Calculated properties

Formula & System & Method & Remark & IR intensity per cell from the dynamic dipole normal to the surface [km/mol] \\
\hline
Si(100)-(2×1), with one H on each dimer atom & band of the antisymmetric C-H stretch of CH3 bonded to C (6 modes per cell) at the reacting site after the step Si-H* + Hf(NEtMe)4 → Si-Hf(NEtMe)3* + HNEtMe, 1.2 nm² cell & r²SCAN+rVV10 & not checked against measurements; this method's intensities are noisy on Si and Ge, and weak ones by twofold or more; the product may have lower forms & 30 \\
amorphous SiO$_2$ surface with 4.1 OH groups per nm² & band of the C-C stretch of CH3 bonded to C (mixed with the N-C stretch of CH3 bonded to N; one mode per cell) at the reacting site before the step O-H* + O-Hf(NEtMe)3* → (O)2Hf(NEtMe)2* + HNEtMe (earlier: Hf(NEtMe)4 binds at O-H and loses NEtMe as HNEtMe), 1.5 nm² surface cell & GGA-PBEsol & not checked against measurements; one small patch, and a learned potential made the glass & 5.4 \\